Simulation summary

Q: What does PBEsol give for the band of the bend of SiH bonded to three Si (2 modes per cell) at the reacting site before the step Si-H* + SiPh(OMe)3 → Si-SiPh(OMe)2* + MeOH on 2×1-reconstructed (100) face of silicon with one hydrogen atom chemisorbed on every dimer atom (1.2 nm² cell) (remark: not checked against measurements; rough, from few k-points)?
A: The infrared intensity (per cell, summed over both in-plane directions) is 580 km/mol.

Q: What does r2SCAN+rVV10 give for Pt_6 cluster on the clean NiAl(110) surface (lowest form found, unreacted with the surface) (remark: this method missed its lab check; a larger cell may hold a lower, longer shape)?
A: The binding energy per atom against isolated adatoms (positive if bound) is 0.24 eV, the energy per atom relative to the bulk metal is 0.17 eV, the binding energy per atom against free atoms (positive if bound) is 5.94 eV, the energy to split into adsorbed clusters of 4 and 2 atoms is 0.56 eV and the energy to split into adsorbed clusters of 3 and 3 atoms is 0.44 eV.

Q: What does binary-encounter-Bethe (BEB) theory on Hartree-Fock orbitals with an ωB97M-V threshold give for gaseous IrF2Cl2 (name: dichlorodifluoroiridium) (remark: not checked against measurements; its ionization threshold is unsure)?
A: The electron-impact ionization rate coefficient (Maxwellian electrons, kT = 2 eV) is 9.9e-17 m³/s.

Q: What does r²SCAN give for Be on Ga's site at the As core of the perfect 60° dislocation in AsGa [F-43m] (Burgers vector 1/2⟨110⟩, line along ⟨110⟩, glide plane (111), core structure: glide set, with a 5/7 ring and a single period, one defect per 16.0 Å of line) (remark: this method missed its lab check in Si; includes the potential of a charged line, which depends on the cell)?
A: The binding energy to the dislocation (positive if they attract, charge -1) is 0.06 eV.